First-principles data

N on O's site in amorphous In-Zn oxide (In:Zn = 2:1), at an O site originally bonded to In at 2.04 Å, In at 2.05 Å, In at 2.11 Å, Fermi level at the conduction band minimum, against ½N2 and ½O2
functional: HSE06 (relaxed in HSE06)
remark: a learned potential made the glass; not checked against measurements, and a related check on crystals missed; one site in one model
formation energy of the defect in the 0 charge state: 4.75 eV
formation energy of the defect in the -1 charge state: 4.25 eV

RhCl(PF3)(ads) on RhAl(110) with Al/Rh termination
functional: rev-vdW-DF2
remark: this method missed its lab check; some starts fell apart, so it may be short-lived
E_f [Rh(s)/HCl(g)/HF(g)/PH3(g)/H2(g) references]: -3.59 eV

AlH(N(CH3)3) on Pt(111)
functional: r2SCAN+rVV10//rev-vdW-DF2
remark: the same calculation in rev-vdW-DF2 missed its lab check; a pose with a barely broken bond is lower; some starts fell apart, so it may be short-lived
formation energy w.r.t. Al(s) + CH4(g) + NH3(g) + H2(g): -0.69 eV

MoO(HCl)(NH2)Cl3 bound to the (001) face of β-Mo2N terminated by both molybdenum and nitrogen
functional: optB88-vdW//rev-vdW-DF2
remark: the same calculation in rev-vdW-DF2 missed its lab check; some starts fell apart, so it may be short-lived
E_f [Mo(s)/HCl(g)/NH3(g)/H2O(g)/H2(g) references]: -5.54 eV

interstitial Cl in amorphous In-Ga oxide (In:Ga = 2:1), at a site where it rests at charge -1 as a chloride ion, with Cl bonded to In at 2.61 Å, In at 2.61 Å, In at 2.89 Å, Fermi level at the conduction band minimum, against ½Cl2
functional: HSE06
remark: a learned potential made the glass; not checked against measurements; one site in one model
formation energy of the defect in the -1 charge state: -0.04 eV

CH3C(CH2)N adsorbed on Al-terminated Al3Ta(110)
functional: RPBE//rev-vdW-DF2
remark: the same calculation in rev-vdW-DF2 missed its lab check
formation energy relative to CH4(g), NH3(g) and H2(g): 3.51 eV

cyclo[CCHCHCHCHCH] adsorbed on Al-terminated γ-TiAl(110)
functional: optB88-vdW//rev-vdW-DF2
remark: the same calculation in rev-vdW-DF2 missed its lab check
formation energy (reference species: CH4(g), H2(g)): 6.50 eV

CH2CH adsorbed on Si-terminated Mo3Si(110)
functional: rev-vdW-DF2
remark: this method missed its lab check
formation energy (reference species: CH4(g), H2(g)): 1.79 eV

O-vacancy defect near the interface of an amorphous HfO2 film on amorphous InGa3Zn2O8, 1.4 Å into the amorphous InGa3Zn2O8 from interface 1, at a site bonded to 2 Ga + 1 Hf, Fermi level at the VBM of amorphous InGa3Zn2O8, against O2 molecules
functional: r2SCAN
remark: one site in one model; includes a wider rearrangement of the stack; not checked against measurements
formation energy, charge state +1: 1.60 eV

interstitial Cl in amorphous In-Ga-Zn oxide (In:Ga:Zn = 4:1:1), at a site where it rests at charge -1 as a chloride ion, with Cl bonded to Zn at 2.43 Å, In at 2.49 Å, In at 2.70 Å, In at 2.97 Å, Fermi level at the conduction band minimum, against ½Cl2
functional: HISS
remark: a learned potential made the glass; not checked against measurements; one site in one model
formation energy of the defect in the -1 charge state: -0.30 eV

H interstitial near SiO2 on both polar faces of GaN, 0.1 Å into the amorphous SiO2 from interface 2, the N face, (000-1), of GaN against SiO2, bonded to 1 N at charge +1, bonded to 1 Si at charge -1, Fermi level at the VBM of GaN, against H2 molecules
functional: HSE06
remark: one site in one model; the H stays a proton, with its electrons on the stack's own atoms; not checked against measurements
formation energy, charge state 0: 1.35 eV

O-precovered Rh(111) (11.9 O per nm²) with adsorbed OH, 1.01 nm² cell
functional: rev-vdW-DF2
remark: this method missed its lab check on clean surfaces
formation energy (reference species: H2O(g), H2(g)): 0.80 eV
change in adsorbate binding energy from the clean surface (positive = weakened, negative = strengthened): 0.82 eV

interstitial chlorine in low-density amorphous InGaZnO4 (4.75 g/cm³), at a site where it rests at charge -1 as a chloride ion, with Cl bonded to Zn at 2.60 Å, In at 2.65 Å, Fermi level at the conduction band minimum, against ½Cl2
functional: r2SCAN
remark: a learned potential made the glass; not checked against measurements; one site in one model
formation energy of the defect in the -1 charge state: -1.51 eV

IrO(CH2CHCHCH2) adsorbed on Ir(111)
functional: RPBE//rev-vdW-DF2
remark: the same calculation in rev-vdW-DF2 missed its lab check
formation energy w.r.t. Ir(s) + CH4(g) + H2O(g) + H2(g): 5.94 eV

CH2N(CH2)CHC(CH2)O_ads on copper (111)
functional: rev-vdW-DF2
remark: this method missed its lab check
energy of formation from CH4(g), H2O(g), NH3(g) and H2(g): 7.01 eV

Cl-precovered Mo(110) (5.3 Cl per nm²) with adsorbed NH2NH, 1.12 nm² cell
functional: optB88-vdW//rev-vdW-DF2
remark: the same calculation in rev-vdW-DF2 missed its lab check on clean surfaces; the layer rearranges into a higher form than its reference, and a lower one may exist
formation energy (reference species: NH3(g), H2(g)): 0.03 eV
change in adsorbate binding energy from the clean surface (positive = weakened, negative = strengthened): 0.43 eV

Ru(CH3NC(CH2)NCH3)(Me-amd)(CO)2 adsorbed on Ru(10-11), Me-amd: N,N'-dimethylacetamidinate
functional: r2SCAN+rVV10//rev-vdW-DF2
remark: the same calculation in rev-vdW-DF2 missed its lab check
E_f [Ru(s)/CH4(g)/NH3(g)/H2O(g)/H2(g) references]: 8.83 eV

SiHI2(ads) on CoSi(100) with Co/Si termination
functional: optB88-vdW//rev-vdW-DF2
remark: the same calculation in rev-vdW-DF2 missed its lab check
formation energy relative to HI(g), SiH4(g) and H2(g): -3.66 eV

F_i defect in amorphous In-Ga-Zn oxide, cation ratio In:Ga:Zn = 1:4:1, at a site where it rests at charge -1 as a fluoride ion, with F bonded to Ga at 2.06 Å, In at 2.14 Å, Fermi level at the conduction band minimum, against ½F2
functional: HISS
remark: a learned potential made the glass; not checked against measurements; one site in one model
formation energy of the defect in the -1 charge state: -3.98 eV

F_i defect in amorphous In-Ga-Zn oxide, cation ratio In:Ga:Zn = 1:1:2, mean over sites, Fermi level at the conduction band minimum, against ½F2
functional: HSE06 (relaxed in HSE06)
remark: a learned potential made the glass; not checked against measurements
formation energy of the defect in the -1 charge state: -3.19 eV

near-interfacial Si atom occupying one C site in a stack of SiO2 on the polar planes of 4H-SiC, 3.0 Å into the 4H-SiC from interface 2, the C face, (000-1), of 4H-SiC against SiO2, at a site bonded to 4 Si, Fermi level at the VBM of 4H-SiC, against Si and graphite
functional: HSE06
remark: one site in one model; not checked against measurements
formation energy, charge state +1: 2.89 eV
formation energy, charge state 0: 3.21 eV
formation energy, charge state -1: 6.80 eV
formation energy, charge state -2: 9.81 eV

CH3N(C)CH2CN(CH)CH3_ads on cobalt (0001)
functional: optB88-vdW//rev-vdW-DF2
remark: the same calculation in rev-vdW-DF2 missed its lab check
formation energy relative to CH4(g), NH3(g) and H2(g): 6.79 eV

CHCHCHC(C)CH adsorbed on Ni-terminated δ-Ni2Si(100) (axes b < a < c)
functional: optB88-vdW//rev-vdW-DF2
remark: the same calculation in rev-vdW-DF2 missed its lab check
formation energy (reference species: CH4(g), H2(g)): 7.73 eV

W((CH3)3CN) adsorbed on W(110)
functional: rev-vdW-DF2
remark: this method missed its lab check; a bond is so stretched that an adsorbate may be little more than its pieces; a ligand is bound by another atom than usual
formation energy w.r.t. W(s) + CH4(g) + NH3(g) + H2(g): 2.02 eV